DFT results

Crystal & System & Functional & Remark & Result \\
\hline
a-InGaZnO (In:Ga:Zn = 1:2:1) & O atom (bonded to 1 In, 1 Ga and 2 Zn at 1.97 to 2.22 Å), melt-quench model no. 8, without defects & HSE06 on r2SCAN geometries & such values missed their lab check; a learned potential made the glass & ¹⁷O quadrupole coupling constant (C_Q) 2.55 MHz \\
amorphous In-Ga oxide (In:Ga = 1:2) & O atom (bonded to 2 In and 2 Ga; 3.08 Å from the defect) at interstitial H (charge -1; as H on metal; nearest metals In at 1.7 Å, In at 2.3 Å, Ga at 3.0 Å, In at 3.1 Å and Ga at 3.1 Å) & LAK on r2SCAN geometries & such values missed their lab check; a learned potential made the glass; usually not the lowest form at this charge & ¹⁷O quadrupole coupling constant (C_Q) -3.19 MHz \\
a-InGaZnO (In:Ga:Zn = 5:1:3) & O atom (bonded to 4 In; to 4 In and 1 Zn without the defect; 3.51 Å from the defect) at an O vacancy holding one H (charge -1; as H on metal; the missing O was bonded to 2 In and 2 Zn; nearest metals In at 1.7 Å, In at 2.0 Å, Zn at 2.3 Å, Zn at 2.9 Å and Ga at 3.6 Å) & HSE06 on r2SCAN geometries & such values missed their lab check; a learned potential made the glass; it may ionize in a larger cell; metals trap two of the electrons, and in HSE06 such forms are almost never as stable as charge +1; the sign means little, as η is near 1 & ¹⁷O quadrupole coupling constant (C_Q) 2.54 MHz \\
indium zinc oxide (amorphous, 1 In per 2 Zn) & O atom (bonded to 2 In and 2 Zn; 3.46 Å from the defect) at an O vacancy (charge 0; the missing O was bonded to 2 In and 2 Zn; nearest metals In at 1.7 Å, Zn at 2.1 Å, Zn at 2.4 Å, In at 2.6 Å and Zn at 3.2 Å) & r2SCAN & such values missed their lab check; a learned potential made the glass; it may ionize in a larger cell & ¹⁷O quadrupole coupling constant (C_Q) 1.67 MHz; η (EFG) 0.43 \\
a-InGaZnO (In:Ga:Zn = 2:1:3) & O atom (bonded to 1 In, 1 Ga and 1 Zn; 3.95 Å from the defect) at interstitial H (charge -1; as a hydroxyl; nearest metals Zn at 2.5 Å, Ga at 2.7 Å, Zn at 2.7 Å, In at 2.9 Å and In at 2.9 Å) & HSE06 on r2SCAN geometries & such values missed their lab check; a learned potential made the glass; it may ionize in a larger cell; metals trap two of the electrons, and in HSE06 such forms are almost never as stable as charge +1; includes a lasting rearrangement of the glass & ¹⁷O quadrupole coupling constant (C_Q) 4.34 MHz \\
a-InGaZnO (In:Ga:Zn = 1:4:1) & O atom (bonded to 2 Ga and 1 Zn; 3.98 Å from the defect) at an O vacancy holding two H (charge 0; as two H on metals; the missing O was bonded to 1 In, 1 Ga and 1 Zn; nearest metals Ga at 1.7 Å, Zn at 2.1 Å, In at 2.3 Å, Ga at 3.3 Å and Ga at 3.7 Å) & r2SCAN & such values missed their lab check; a learned potential made the glass; the sign means little, as η is near 1 & ¹⁷O quadrupole coupling constant (C_Q) 5.31 MHz; η (EFG) 0.95 \\
gallium zinc oxide (amorphous, 1 Ga per 2 Zn) & O atom (bonded to 4 Zn; 2.77 Å from the defect) at an O vacancy holding one H (charge +1; as H on metal; the missing O was bonded to 1 Ga and 3 Zn; nearest metals Ga at 1.7 Å, Zn at 2.2 Å, Zn at 2.3 Å, Zn at 2.6 Å and Zn at 3.4 Å) & r2SCAN & such values missed their lab check; a learned potential made the glass & ¹⁷O quadrupole coupling constant (C_Q) -1.78 MHz; η (EFG) 0.43 \\
a-InGaZnO (In:Ga:Zn = 3:2:1) & O atom (bonded to 2 In and 1 Ga at 1.93 to 2.16 Å), melt-quench model no. 4, without defects & HSE06 on r2SCAN geometries & such values missed their lab check; a learned potential made the glass; the sign means little, as η is near 1 & ¹⁷O quadrupole coupling constant (C_Q) 4.01 MHz \\
a-InGaZnO (In:Ga:Zn = 10:1:1) & O atom (bonded to 3 In and 1 Zn; 3.52 Å from the defect) at interstitial H (charge +1; as a hydroxyl; nearest metals Ga at 2.4 Å, In at 2.6 Å, In at 2.8 Å, In at 2.9 Å and Zn at 3.2 Å) & HSE06 on r2SCAN geometries & such values missed their lab check; a learned potential made the glass; includes a lasting rearrangement of the glass & ¹⁷O quadrupole coupling constant (C_Q) -2.42 MHz \\
gallium zinc oxide (amorphous, 5 Ga per 1 Zn) & O atom (bonded to 3 Ga; 3.01 Å from the defect) at interstitial H (charge +1; as a hydroxyl; nearest metals Ga at 2.4 Å, Ga at 2.4 Å, Ga at 2.8 Å, Ga at 3.0 Å and Ga at 3.1 Å) & LAK on r2SCAN geometries & such values missed their lab check; a learned potential made the glass & ¹⁷O quadrupole coupling constant (C_Q) 4.24 MHz \\
amorphous In-Ga oxide (In:Ga = 1:5) & O atom (bonded to 3 Ga; 2.71 Å from the defect) at an O vacancy holding one H (charge +1; as H on metal; the missing O was bonded to 4 Ga; nearest metals Ga at 1.9 Å, Ga at 2.1 Å, Ga at 2.5 Å, Ga at 2.7 Å and Ga at 3.0 Å) & LAK on r2SCAN geometries & such values missed their lab check; a learned potential made the glass; the structure isn't a minimum in HSE06; includes a lasting rearrangement of the glass & ¹⁷O quadrupole coupling constant (C_Q) 6.82 MHz \\
a-InGaZnO (In:Ga:Zn = 5:1:6) & O atom (bonded to 3 In and 1 Zn at 1.95 to 2.44 Å), melt-quench model no. 7, without defects & r2SCAN & such values missed their lab check; a learned potential made the glass & ¹⁷O quadrupole coupling constant (C_Q) 3.93 MHz; η (EFG) 0.58 \\
a-InGaZnO (In:Ga:Zn = 1:3:6) & O atom (bonded to 1 Ga and 2 Zn; 3.36 Å from the defect) at an O vacancy holding one H (charge +1; as H on metal; the missing O was bonded to 4 Zn; nearest metals Zn at 1.8 Å, Zn at 2.1 Å, Zn at 2.7 Å, Zn at 2.8 Å and Ga at 3.5 Å) & r2SCAN & such values missed their lab check; a learned potential made the glass & ¹⁷O quadrupole coupling constant (C_Q) 5.11 MHz; η (EFG) 0.24 \\
a-InGaZnO (In:Ga:Zn = 2:1:2) & O atom (bonded to 2 In and 1 Ga; 3.32 Å from the defect) at an O vacancy holding one H (charge +1; as H on metal; the missing O was bonded to 1 In and 3 Zn; nearest metals Zn at 1.9 Å, Zn at 2.3 Å, Zn at 2.5 Å, In at 2.8 Å and Zn at 3.8 Å) & HSE06 on r2SCAN geometries & such values missed their lab check; a learned potential made the glass & ¹⁷O quadrupole coupling constant (C_Q) 4.68 MHz \\
a-InGaZnO (In:Ga:Zn = 2:3:1) & O atom (bonded to 3 In and 1 Ga; to 2 In and 1 Ga without the defect; 3.52 Å from the defect) at an O vacancy (charge +2; the missing O was bonded to 1 In and 2 Ga; nearest metals Ga at 2.0 Å, In at 2.0 Å, Ga at 3.0 Å, Ga at 3.1 Å and Ga at 3.5 Å) & r2SCAN & such values missed their lab check; a learned potential made the glass & ¹⁷O quadrupole coupling constant (C_Q) 3.11 MHz; η (EFG) 0.69 \\
indium gallium oxide (amorphous, 2 In per 1 Ga) & O atom (bonded to 1 In and 2 Ga at 1.83 to 2.31 Å), melt-quench model no. 4, without defects & HSE06 on r2SCAN geometries & such values missed their lab check; a learned potential made the glass & ¹⁷O quadrupole coupling constant (C_Q) 5.38 MHz \\